r2SCAN run on Sc₆P₅Se (No. 12) finished: states at the Fermi level per eV per atom of its element (Sc 3d) = 0.28, states at the Fermi level per eV per atom of its element (P 3p) = 0.049, states at the Fermi level per eV per atom of its element (Se 4p) = 0.040
r2SCAN+rVV10 run on Rb₅AuCl₄ (No. 139) finished: calculated least direct gap with spin-orbit coupling = 3.01 eV
r2SCAN run on CoZn₄ (No. 87) (remark: metallic, and in good metals electrons carry most of the heat) finished: bulk over shear modulus = 2.30, longitudinal sound speed = 4.82 km/s, transverse sound speed = 2.53 km/s, mean sound speed = 2.83 km/s, Debye temperature = 359 K, minimum lattice thermal conductivity = 1.0 W/(m K)
HSE06 run on K₂NaErBr₆ (No. 14) (remark: 4f levels left out) finished: calculated band gap = 5.94 eV
r2SCAN run on MgHf3N (Cmcm) finished: states at the Fermi level = 0.52 per eV per atom
r2SCAN run on NdPd₂O₄ (No. 88) finished: states at the Fermi level per eV per atom of its element (Nd 5d) = 0.058, states at the Fermi level per eV per atom of its element (Pd 4d) = 1.06, states at the Fermi level per eV per atom of its element (O 2p) = 0.45
r2SCAN+rVV10 run on ordered LiI₀.₅Br₀.₅ (No. 156) finished: energy above hull = 19 meV/atom, cohesive energy = 3.08 eV/atom, density = 3.25 g/cm³, formation energy with spin-orbit coupling = -1.522 eV/atom
r2SCAN run on Rb3CaV2O8 (C2/m) finished: net moment = 0.00 μB per atom
r2SCAN run on YZrZn₁₀ (No. 47) finished: energy of formation = -0.27 eV per atom
r2SCAN run on Zr₁₀Si₇ (No. 162) finished: electrons per atom (filled shells, Zr 4d) = 3.1, band centre from the Fermi level (filled shells, Zr 4d) = -1.83 eV, electrons per atom (filled shells, Si 3p) = 3.0, band centre from the Fermi level (filled shells, Si 3p) = -2.56 eV
r2SCAN+rVV10 shifted to the HSE06 gap run on SrAu₂SiS₄ (No. 23) finished: refractive index at 589 nm (along a) = 2.72, refractive index at 589 nm (along b) = 2.61, refractive index at 589 nm (along c) = 2.66
r2SCAN run on CeAuZn (Pnma) finished: electrons per atom (filled shells, Ce 5d) = 2.5, band centre from the Fermi level (filled shells, Ce 5d) = -2.37 eV, electrons per atom (filled shells, Ce 4f) = 1.2, band centre from the Fermi level (filled shells, Ce 4f) = -0.31 eV, electrons per atom (filled shells, Au 5d) = 9.6, band centre from the Fermi level (filled shells, Au 5d) = -5.00 eV
r2SCAN run on MgZnMo2N4 (P-3m1) finished: electron density of states mass = 2.7 m_e, effective density of conduction states at 300 K = 1.1e+20 per cm³, distance to the next conduction band = 0.93 eV, hole mass = 0.68 m_e, hole density of states mass = 0.69 m_e, effective density of valence states at 300 K = 1.4e+19 per cm³
HSE06 run on Mg₄CoO₅ (No. 2) finished: sizes of the largest moments within atomic spheres (Co) = 2.63 μB
r2SCAN run on AgPdInO₄ (No. 74) finished: mean electron mass = 0.48 electron masses
r2SCAN run on Ag3Rh(PO4)2 (C2/m) finished: electron mass (at 20° from the normal to the ab plane) = 0.51 m_e, electron mass (along b) = 0.61 m_e, electron mass (at 19° from [10−1]) = 0.86 m_e